First-principles data

VRuO$_4$ (Cmmm, no. 65), (001) plane strained biaxially by +0.5% | TPSS | density of states within about 0.2 eV of the Fermi energy: 0.534 states/eV per atom